Computed values

Crystal & Space group & Theory & Calculated band gap [eV] & measured \\
\hline
tetragonal BeCdSi$_{2}$P$_{4}$ & I$\bar{4}$ & HSE06 hybrid DFT & 2.05 & - \\
C12H5N5O2S6 & P-1 & HSE06 hybrid DFT & 0.82 & - \\
elemental silicon clathrate VIII & - & HSE06 hybrid DFT & 1.92 & Si (adamantine, Fd-3m): band gap 1.12 eV (300 K) \\
monoclinic Sc$_{4}$Mo$_{2}$In$_{3}$C$_{3}$ & C2/c & r2SCAN meta-GGA & 0.00 & - \\
MnAu4Sn & P4/mmm & r2SCAN meta-GGA & 0.00 & - \\
tetragonal TiRh$_{4}$Zn$_{2}$Si & P4/mmm & HSE06 hybrid DFT & 0.00 & - \\
monoclinic C$_{14}$H$_{18}$O$_{8}$ & P2$_{1}$ & HSE06 hybrid DFT & 6.33 & - \\
bazirite (barium zirconium trisilicate) & - & HSE06 hybrid DFT & 6.52 & - \\